First-principles data

Q: What does r2SCAN+U give for CuLi$_{2}$O$_{7}$P$_{2}$ (C2/c, no. 15)?
A: The first-neighbor distance r(P–O) is 1.49 Å, the first-neighbor distance r(Li–O) is 1.89 Å and the first-neighbor distance r(Cu–O) is 1.93 Å.

Task: estimate the DFT (r2SCAN) result for Nb4GeC2As (P-6m2).
Answer: compression modulus 210 GPa

Task: estimate the r2SCAN+rVV10 result for the 119Sn Mössbauer spectrum of As$_{2}$PbSn$_{2}$ (R-3m, no. 166).
Answer: chemical isomer shift of tin relative to SnO$_{2}$ or CaSnO$_{3}$ 2.60 mm/s, quadrupole splitting (QS) at the Sn site 0.41 mm/s, tin electric field gradient (V$_{zz}$) -4.97 ×10²¹ V/m² and Sn quadrupolar asymmetry parameter η$_{Q}$ 0.00

Q: What does DFT (r2SCAN) give for Ca$_{2}$InNi$_{4}$Sn$_{3}$ (P-4m2, no. 115)?
A: The real part of the dielectric constant at a wavelength of 633 nm is -6.8 and the ε″(633 nm) is 14.

Q: What does DFT (r2SCAN) give for Ag$_{3}$GaY (Pmmn, no. 59)?
A: The mean atoms-in-molecules (AIM) basin volume for Y is 16.1 Å3, the mean atoms-in-molecules (AIM) basin volume for Ag is 21.3 Å3 and the mean atoms-in-molecules (AIM) basin volume for Ga is 17.9 Å3.

Task: estimate the r2SCAN+rVV10 result for rocksalt CdTe (Fm-3m, no. 225).
Answer: plasma energy ħω_p 3.33 eV, square root of the mean-square Fermi velocity 5.05 ×10⁵ m/s and resistivity–mean free path product (ρλ) 26.8 ×10⁻¹⁶ Ω m²

Q: What does DFT (r2SCAN) give for NbNi4B2 (Cmmm)?
A: The average Nb Bader charge is 1.59 e, the average Ni Bader charge is -0.11 e and the average B Bader charge is -0.57 e.

Task: estimate the DFT (r2SCAN) result for YPd9Sn2 (P4/mmm).
Answer: average Y Bader charge 1.74 e, average Pd Bader charge -0.39 e and average Sn Bader charge 0.87 e